Calculated properties

PbBi₂MgTi₂O₉ in P3c1 (gap: G0W0, wavelength: 450, height: 90) was studied in r2SCAN with the gap of G0W0 from r2SCAN, with independent particles, where its largest principal refractive index at 450 nm equals 2.52. Cu₄Ge₂HI₄Br in P3m1 was studied in HSE06+D3, where its calculated minimum direct energy gap equals 1.01 eV, its calculated band gap with SOC equals 0.70 eV, its ρ_calc equals 5.59 g/cm³ and its decomposition energy (negative if stable) equals 48 meV per atom. TiNbTe in P4/nmm was studied in r2SCAN+rVV10, where its ΔH_f equals -0.51 eV per atom. CuB₃S₄ in C2/m was studied in r2SCAN, where its G-modulus equals 61 GPa and its E equals 148 GPa. CrZrV₂O₆ in Ibca was studied in r2SCAN, where its net magnetic moment μ equals 0.00 μB per atom. Ti₂O₂N in C2/c was studied in r2SCAN, where its G-modulus equals 101 GPa and its E equals 265 GPa. TlI in Pnma (temperature: 300) was studied in Boltzmann equation in PET-MAD, on a structure that the potential relaxed and DFT didn't, where its average fractional linewidth Γ/ω at T = 300 K from the phonon BTE with an ML potential equals 12.00 %. Ca₈FeGe in P4/nmm was studied in r2SCAN, where its G-modulus equals 14 GPa and its E equals 33 GPa. Y2ZnO2 in I4/mmm was studied in r2SCAN, where its ρ_calc equals 5.06 g/cm³, its decomposition energy (negative if stable) equals 153 meV per atom, its cohesion energy equals 5.65 eV per atom and its D(E_F) equals 0.21 per eV per atom. YScPd₄SnGe in P4/mmm was studied in r2SCAN, where its ρ_calc equals 8.84 g/cm³, its decomposition energy (negative if stable) equals 80 meV per atom, its cohesion energy equals 4.79 eV per atom and its D(E_F) equals 0.43 per eV per atom. Within HSE06, SrCaCo2N2 in Pmmm is found to have a calculated minimum direct energy gap of 0.76 eV. Within the Boltzmann equation for a metal (on r2SCAN's electron-phonon coupling, with PBEsol's spin-orbit correction), W₃Si₂ in I4/mmm (spin-orbit: if heavy) is found to have an electron-phonon resistivity ρ_e-ph at T = 300 K of 46.66 μΩ-cm, a phonon-limited resistivity at 300 K along the most conductive direction (r2SCAN, with any spin-orbit correction) of 39.67 μΩ-cm, a resistivity along the most resistive direction divided by that along the least resistive (r²SCAN, any spin-orbit correction included) of 1.82, an electronic mean free path ℓ at T = 300 K from r²SCAN, with any spin–orbit coupling correction included of 6.1 nm, a Drude momentum relaxation time of electrons at 300 K in r2SCAN, with any spin-orbit coupling correction included of 12.0 fs and a line resistivity at 8 nm linewidth and 300 K (square cross-section, r2SCAN with any spin-orbit coupling correction) of 62.3 μΩ-cm. spinel MgGa₂O₄ in Fd3̄m was studied in r2SCAN, where its absolute ratio of negative- to positive-Grüneisen mode contributions to thermal expansion at 300 K, calculated with r²SCAN equals 0.00 % and its direction-averaged CLTE at 300 K (full QHA with r2SCAN) equals 6.8 ppm/K. As measured, it has a linear thermal expansion coefficient of 6 10⁻⁶/K (spinel, single crystal, 298 K, dilatometry). B₂AsP in Pna2₁ was studied in HSE06, where its cell volume per atom equals 12.5 A^3/atom. Ti₂GaB₂ in P6̄m2 was studied in PBEsol, where its incompressibility equals 169 GPa. Within r2SCAN, Li2MgNiO4 in P2/c is found to have a G-modulus of 89 GPa and an E of 216 GPa. Within r2SCAN, a (110)-oriented MgCrRhS₄ surface in Imma is found to have an ionization potential of 5.39 eV. Within r2SCAN, Ag₂AuGe in Pmm2 is found to have a ΔH_f of 0.12 eV per atom. MgTiSb₂O₈ in Cmmm was studied in r2SCAN, where its ρ_calc equals 5.53 g/cm³, its decomposition energy (negative if stable) equals 23 meV per atom and its cohesion energy equals 5.13 eV per atom. Within HSE06, BaSrErSbO₆ in Cm (remark: 4f levels left out) is found to have a calculated VBM–CBM gap of 5.62 eV. Within r2SCAN+U+rVV10, MnV₃Cl₈ in P3̄m1 (temperature: 300) (remark: without scattering by spins) is found to have a largest eigenvalue of κ_lat (r2SCAN+U, phonon BTE, T = 300 K) of 9.43 W/m·K, a r2SCAN+U BTE mean phonon thermal conductivity at 300 K neglecting phonon-isotope scattering of 6.79 W/m·K, a lattice thermal conductivity along the a axis at 300 K from the Boltzmann transport equation with r2SCAN+U of 9.43 W/m·K, a lattice thermal conductivity along the b axis at 300 K (BTE, r2SCAN+U) of 9.43 W/m·K and a κ_L along c at 300 K (r2SCAN+U, phonon BTE) of 1.25 W/m·K. Within r2SCAN, ThRu₂B₂ in Fddd is found to have a ρ_calc of 10.19 g/cm³, a decomposition energy (negative if stable) of -51 meV per atom, a cohesion energy of 6.82 eV per atom and a D(E_F) of 0.28 per eV per atom. Within r2SCAN+rVV10, a (103̄)-oriented Cs₄Te₃S₃ surface in P2₁ is found to have a specific surface energy of 0.31 J m⁻². Within r2SCAN, BaSr₇Si₄O₁₆ in P1 is found to have an incompressibility of 89 GPa.